DFT results

[GGA-PBEsol] V_Si on the Pd/Si-terminated (0001) surface of Fe2P-type Pd2Si, ideal cut, lowest-energy termination (remark: the same calculation in r2SCAN missed its lab check on pure metals' adatoms; the crystal distorts easily, so it may depend on the cell): migration barrier = 1.06 eV, activation energy of diffusion, formation plus migration (stoichiometric crystal at 300 °C) = 1.92 eV
[r2SCAN meta-GGA] bixbyite indium oxide, diffusion of the Be_{In}-V_{In} complex, path: the lowest for long-range travel, charge -4 (remark: the pair may not be bound; not checked against measurements): migration barrier = 1.99 eV
[GGA-PBEsol] Ni vacancy on Al/Ni-terminated D513 Ni2Al3(11-20), ideal cut (remark: the same calculation in r2SCAN missed its lab check on pure metals' adatoms; a lower path may exist; this ideal face wouldn't be stable in equilibrium): migration barrier (along [001]) = 1.99 eV, activation energy of diffusion, formation plus migration (along [001], stoichiometric crystal at 300 °C) = 2.16 eV
[r2SCAN meta-GGA] zirconium trialuminide (Al3Zr) in I4/mmm, Al self-interstitial, D023 structure (remark: this method missed its lab check on diffusion in compounds; a lower path may exist): migration barrier (along c) = 1.41 eV, activation energy of diffusion, formation plus migration (along c, stoichiometric crystal at 300 °C) = 3.68 eV
[r2SCAN meta-GGA] hexagonal La2O3 in P-3m1, Sb migration by the interstitial mechanism, path: the lowest for long-range travel within one plane, charge -1 (remark: not checked against measurements): migration barrier = 0.09 eV, migration volume (positive if pressure raises the barrier) = 9.1 Å³, slope of the migration barrier with tensile biaxial strain in the (001) plane = 22 meV/%, slope of the migration barrier with tensile strain under uniaxial stress along [100] (minimum over orientations) = -4 meV/%, slope of the migration barrier with tensile strain under uniaxial stress along [100] (maximum over orientations) = 19 meV/%
[RPBE] Al3Nb in I4/mmm, Al-Nb divacancy, D022 structure (remark: the same calculation in r2SCAN missed its lab check on diffusion in compounds; a lower path may exist): migration barrier (in the basal plane) = 2.48 eV, activation energy of diffusion, formation plus migration (in the basal plane, stoichiometric crystal at 300 °C) = 5.62 eV, migration barrier (along c) = 3.32 eV, activation energy of diffusion, formation plus migration (along c, stoichiometric crystal at 300 °C) = 6.46 eV, migration barrier counted from the lowest metastable state on its path (along c) = 3.07 eV
[RPBE] diffusion of the Si vacancy along the (101) twin boundary in C54 TiSi2, with a the shortest axis and c the longest (remark: not checked against measurements): migration barrier (along [010]) = 1.41 eV, migration barrier (along [-101]) = 0.75 eV, migration barrier in the easiest direction minus the bulk's = 0.35 eV, migration barrier in the easiest direction minus the bulk's, plus the segregation energy = -0.94 eV
[r2SCAN meta-GGA] C in Fd-3m, Zn migration by the interstitial mechanism, path: the lowest for long-range travel, charge +2: migration barrier = 0.66 eV